Q: What does r2SCAN give for Pb₂MgF₆ (I4/mmm, #139)?
A: The E_f is -2.98 eV per atom.

Q: What does PBE give for MnS₂ (P2₁/c, #14)?
A: The E_f is -0.56 eV per atom.
Experimentally, MnS2 (hauserite, Pa-3) has a formation enthalpy of -223.8 kJ/mol (298.15 K).

Task: estimate the PBEsol+DMFT at 600 K with a fixed double counting result for Mn₂BeB₂ (Immm, #71) (double counting: fixed, kelvin: 600).
Answer: DMFT magnetic-ion character of the band-edge states (lesser of the two edge values, 0 if there is no gap or a broad band defines it) 0.0 % and average long-lived magnetic moment of the Mn atoms from DMFT 1.0 μB

Q: What does r2SCAN give for La₃Rh₃Sb₄ (I4̄3d, #220)?
A: The net magnetic moment μ is 0.00 μB/atom.

Task: estimate the r2SCAN+U fit to orders result for Fe₃CrO₆ (R32, #155) (transition: Néel).
Answer: T_N^MF (total-energy mapping) 803 K, Curie–Weiss temperature ΘCW from exchange parameters fitted to magnetic orderings -861 K, spin-wave bandwidth (total-energy mapping method) 99 meV and spin-wave velocity (total-energy mapping) 27.8 km s⁻¹

Q: What does r2SCAN give for Rh₅Be₄Ge (P4/nmm, #129)?
A: The net magnetic moment μ is 0.00 μB/atom.

Q: What does r2SCAN+rVV10 give for TlMnF₄ (C2/c, #15)?
A: The shear modulus G is 19 GPa and the Young's modulus is 50 GPa.

Q: What does the learned potential PET-MAD, at its own relaxed structure and not DFT's give for CuRuO₂ (R3̄m, #166)?
A: The volume after relaxation with a machine learning potential is 11.25 Å³/atom, the E_f (MLIP energies, MLIP-relaxed geometries) is -0.727 eV per atom and the formation energy with respect to competing phases, with relaxations and energies from the same ML interatomic potential is 159 meV atom⁻¹.

Q: What does r2SCAN+U give for FeReF₇ (Cm, #8)?
A: The E_f is -2.34 eV per atom.

Task: estimate the r2SCAN result for NaCuFe₂Se₄ (Cm, #8).
Answer: density ρ 4.29 g/cm3 and cohesive energy (E_coh) 3.61 eV per atom

Task: estimate the r2SCAN+rVV10 result for RbAu (Pm3̄m, #221).
Answer: net magnetic moment μ 0.00 μB/atom

Q: What does r2SCAN give for MoFe6Al (P4/mmm)?
A: The net magnetic moment μ is 1.73 μB/atom.